DFT results

Formula  Symmetry  Case  Theory  Remark  Interstitial H–vacancy binding energy without zero-point correction (positive = attractive) [eV]  ZPE-corrected binding energy of interstitial hydrogen to the vacancy (positive for attraction) [eV]
AlTi  P4/mmm  V_Ti–H complex, hydrogen with 3 Ti and 2 Al in its coordination shell  r2SCAN meta-GGA  not checked against measurements; run without spin, though r2SCAN would give the crystal moments  0.23  0.23